Simulation summary

Sc in place of Zn at the 180° domain wall on (21-30) in wurtzite ZnO, an IDB* with a kink every 2½ cells, whose step moves those kinks, charge +1, one defect per 89 Å² of wall / r2SCAN+rVV10 (remark: not checked against measurements; uncorrected for its images' field, which can attract the wall) / activation energy of the single wall step that crosses the defect, taken in the easier direction 0.201 eV / barrier to the wall stepping through the defect in the less favorable direction 0.202 eV / highest overall energy barrier for domain-wall motion past the defect in the easier direction 0.553 eV / overall migration barrier of the domain wall past the defect in the harder direction 0.553 eV
substitutional In on the Al site at the 180° domain wall lying in the (21-30) plane of wurtzite AlN, IDB* structure, kink-kink separation 2.5 cells, kink-mediated wall motion using the existing kinks, defect charge state q = 0, areal density 1/(123 Å²) on the wall / r2SCAN on r2SCAN+rVV10 geometries (remark: not checked against measurements) / activation energy of the single wall step that crosses the defect, taken in the easier direction 1.389 eV / barrier to the wall stepping through the defect in the less favorable direction 1.399 eV / highest overall energy barrier for domain-wall motion past the defect in the easier direction 1.702 eV / overall migration barrier of the domain wall past the defect in the harder direction 1.715 eV / DW migration barrier, defect-free, same wall area 1.519 eV
substitutional Zr on the Al site at the 180° domain wall lying in the (21-30) plane of wurtzite AlN, IDB* structure, kink-kink separation 2.5 cells, kink-mediated wall motion using the existing kinks, defect charge state q = +1, areal density 1/(123 Å²) on the wall / HSE06 on r2SCAN+rVV10 geometries (remark: not checked against measurements; uncorrected for its images' field, which can attract the wall) / activation energy of the single wall step that crosses the defect, taken in the easier direction 0.987 eV / barrier to the wall stepping through the defect in the less favorable direction 0.997 eV / highest overall energy barrier for domain-wall motion past the defect in the easier direction 1.577 eV / overall migration barrier of the domain wall past the defect in the harder direction 1.577 eV
In in place of Zn at the 180° domain wall on (21-30) in wurtzite ZnO, an IDB* with a kink every 2½ cells, whose step moves those kinks, charge +1, one defect per 89 Å² of wall / r2SCAN on r2SCAN+rVV10 geometries (remark: not checked against measurements; uncorrected for its images' field, which can attract the wall) / activation energy of the single wall step that crosses the defect, taken in the easier direction 0.239 eV / barrier to the wall stepping through the defect in the less favorable direction 0.240 eV / highest overall energy barrier for domain-wall motion past the defect in the easier direction 0.515 eV / overall migration barrier of the domain wall past the defect in the harder direction 0.527 eV